* Mn5Ga2Si (I4/mmm): r²SCAN ΔEf -0.11 eV atom⁻¹
* Y4Pt4GaSn (P4/mnc): PET-OMAD-S (machine-learned potential) ΔEf -1.09 eV atom⁻¹
* Ti6AlGa2N3 (C2/m): HSE ΔEf -1.23 eV atom⁻¹
* Mn4FeRu3Ni4In4 (P-43m): HSE ΔEf -0.12 eV atom⁻¹
* CaCoNiSn2 (I-4m2): PET-OMat-S (machine-learned potential) ΔEf -0.25 eV atom⁻¹
* C16H4F6P2S2 (P-1): SevenNet-0+D3(BJ) (machine-learned potential) ΔEf -0.27 eV atom⁻¹
* AgSn (P63/mmc): r²SCAN ΔEf 0.09 eV atom⁻¹
* CsTl2NbTe4 (I-42m): PET-OMAD-S (machine-learned potential) ΔEf -0.41 eV atom⁻¹
* BeTl2GeTe4 (Fmm2): GGA-PBEsol ΔEf -0.18 eV atom⁻¹
* Zr12In2BiSb (Fm-3): PET-MAD-S 1.6 (machine-learned potential) ΔEf -0.37 eV atom⁻¹
* NiTe2 (R-3m): LDA (remark: doubtful: it includes the strain energy of another functional's geometry) ΔEf -0.15 eV atom⁻¹; vs expt.: NiTe2 (P-3m1): formation enthalpy = -21 kcal/mol (298 K)
* InPbIO6 (P312): HSE ΔEf -0.92 eV atom⁻¹